Relaxed structures from a DFT study of the etch step (*N)SiF3 + HF(g) + HF(g) → *NH + HF(g) + SiF4(g) (HF breaking the last Si-N back bond, with a second HF as the proton's relay; once the site has reacted with 2 HF) on amorphous Si3N4 with 4.3 F and 4.3 NH per nm²

They can include metastable forms, forms that only their symmetry keeps from distorting, and reference structures, such as a clean host or a free molecule. Many lattices were held, and may come from another functional. Learned potentials proposed many of the starting structures, and made any amorphous part.

A slab (9 F, 22 H, 41 N and 31 Si atoms), relaxed in r2SCAN+rVV10 with the first 39 atoms held:
103
Lattice="10.7284 0 0 0.5929 10.8538 0 0 0 27.5" pbc="T T F"
H 2.188 4.547 6
H 5.754 2.33 6.18
H 10.494 4.261 6.169
H 3.997 7.335 6.398
H 6.981 8.052 6.417
H 3.483 2.948 6.589
H 6.258 10.457 6.727
H 5.228 4.859 6.786
Si 1.007 4.577 6.898
H 1.956 8.568 7.009
H 10.335 1.802 7.178
N 3.734 6.919 7.282
Si 5.192 1.868 7.478
N 3.711 2.662 7.536
N 8.811 6.255 7.483
H 2.967 10.382 7.474
N 5.474 0.144 7.553
H 8.732 0.884 7.605
H 11.187 8.916 7.608
N 0.959 6.191 7.706
Si 7.428 7.49 7.714
N 8.138 0.096 7.828
Si 4.791 5.75 7.882
Si 2.231 7.385 7.867
N 10.335 8.554 8.019
N 1.193 3.546 8.275
Si 10.277 6.88 8.401
N 3.258 10.443 8.433
Si 10.619 2.415 8.501
N 6.178 6.616 8.522
Si 6.697 0.455 8.707
N 6.376 2.136 8.839
Si 2.889 3.427 8.774
Si 9.291 9.658 8.783
Si 8.696 4.95 8.914
N 7.897 8.588 8.904
N 9.094 3.269 8.985
N 3.942 4.813 9.137
N 2.371 7.853 9.543
N 0.535 1.154 9.593
Si 3.495 9.254 9.629
Si 2.254 0.79 9.658
Si 7.459 3.053 9.809
N 7.269 4.75 9.85
N 9.791 5.98 9.791
N 3.077 2.26 10.012
N 4.994 8.631 9.999
Si 6.661 8.909 10.052
Si 6.441 6.196 10.199
N 9.669 10.423 10.314
N 7.113 10.534 10.35
Si 3.941 5.069 10.829
Si 10.471 0.33 10.915
N 3.397 10.527 10.878
N 7.119 7.547 11.045
Si 1.987 7.042 11.086
N 5.032 6.269 11.225
N 2.304 5.33 11.277
N 7.666 2.577 11.434
Si 10.029 5.793 11.452
Si 8.429 10.335 11.531
N 4.681 3.774 11.611
Si 4.718 7.907 11.596
Si 3.647 2.448 11.654
N 0.4 7.112 11.716
N 10.481 4.149 11.792
N 0.972 9.83 11.778
N 3.051 7.967 12.119
N 4.764 1.254 12.194
N 10.13 1.421 12.166
Si 9.299 2.885 12.2
Si 4.53 10.628 12.226
Si 1.403 4.247 12.352
Si 10.649 8.605 12.386
N 8.978 8.871 12.411
Si 6.448 1.778 12.493
H 4.997 4.071 12.532
Si 7.931 7.517 12.519
N 5.461 9.192 12.486
N 2.266 2.804 12.598
N 8.749 6.049 12.556
Si 2.266 9.374 12.801
N 7.318 0.374 12.876
H 10.096 0.946 13.084
H 1.931 2.243 13.387
H 8.729 5.458 13.378
H 5.66 9.072 13.477
N 3.324 10.495 13.52
F 6.273 2.744 13.744
F 8.903 3.191 13.715
H 7.797 0.228 13.76
F 1.3 5.016 13.756
F 7.046 7.538 13.845
N 0.952 8.687 13.916
H 1.12 7.853 14.474
H 0.56 9.494 14.481
F 9.981 0.072 14.565
H 0.205 0.936 14.836
F 1.005 1.571 14.894
Si 3.695 10.755 15.152
F 3.57 1.362 15.458
F 4.983 9.877 15.478
F 2.58 10.209 16.111

A slab (7 F, 20 H, 41 N and 31 Si atoms), relaxed in r2SCAN+rVV10 with the first 39 atoms held:
99
Lattice="10.7284 0 0 0.5929 10.8538 0 0 0 27.5" pbc="T T F"
H 2.188 4.547 6
H 5.754 2.33 6.18
H 10.494 4.261 6.169
H 3.997 7.335 6.398
H 6.981 8.052 6.417
H 3.483 2.948 6.589
H 6.258 10.457 6.727
H 5.228 4.859 6.786
Si 1.007 4.577 6.898
H 1.956 8.568 7.009
H 10.335 1.802 7.178
N 3.734 6.919 7.282
Si 5.192 1.868 7.478
N 3.711 2.662 7.536
N 8.811 6.255 7.483
H 2.967 10.382 7.474
N 5.474 0.144 7.553
H 8.732 0.884 7.605
H 11.187 8.916 7.608
N 0.959 6.191 7.706
Si 7.428 7.49 7.714
N 8.138 0.096 7.828
Si 4.791 5.75 7.882
Si 2.231 7.385 7.867
N 10.335 8.554 8.019
N 1.193 3.546 8.275
Si 10.277 6.88 8.401
N 3.258 10.443 8.433
Si 10.619 2.415 8.501
N 6.178 6.616 8.522
Si 6.697 0.455 8.707
N 6.376 2.136 8.839
Si 2.889 3.427 8.774
Si 9.291 9.658 8.783
Si 8.696 4.95 8.914
N 7.897 8.588 8.904
N 9.094 3.269 8.985
N 3.942 4.813 9.137
N 2.371 7.853 9.543
N 0.534 1.142 9.589
Si 3.491 9.257 9.637
Si 2.251 0.789 9.65
Si 7.465 3.049 9.803
N 9.792 5.973 9.787
N 7.271 4.745 9.86
N 3.054 2.273 10.02
N 4.993 8.629 9.999
Si 6.659 8.913 10.052
Si 6.445 6.198 10.2
N 9.667 10.433 10.318
N 7.118 10.537 10.349
Si 3.941 5.078 10.827
Si 10.491 0.285 10.92
N 3.419 10.55 10.859
N 7.122 7.552 11.044
Si 1.973 7.065 11.098
N 5.038 6.269 11.229
N 2.304 5.34 11.278
N 7.682 2.533 11.425
Si 10.028 5.804 11.449
Si 8.439 10.324 11.536
Si 3.656 2.45 11.633
N 4.695 3.773 11.595
Si 4.71 7.908 11.595
N 11.111 7.116 11.716
N 10.477 4.147 11.792
N 1.002 9.807 11.78
N 3.059 7.969 12.126
N 4.739 1.257 12.223
N 10.113 1.393 12.177
Si 9.292 2.87 12.196
Si 4.498 10.622 12.225
Si 1.399 4.251 12.324
N 8.979 8.877 12.432
Si 6.435 1.763 12.489
H 5.035 4.072 12.505
N 8.736 6.041 12.548
Si 7.939 7.522 12.514
Si 10.671 8.607 12.491
N 5.456 9.201 12.483
N 2.255 2.783 12.584
N 7.311 0.375 12.876
Si 2.205 9.302 12.92
H 10.708 1.243 12.985
H 8.727 5.458 13.375
H 5.672 9.075 13.468
N 3.313 10.463 13.538
H 2.317 2.573 13.577
F 6.273 2.749 13.732
F 8.922 3.194 13.719
H 7.503 0.027 13.802
F 1.333 4.927 13.779
F 7.047 7.54 13.845
N 0.929 8.713 13.929
H 1.035 7.955 14.593
Si 3.006 0.066 15.119
F 4.56 0.048 15.405
F 2.53 1.547 15.404
F 2.896 9.997 16.175
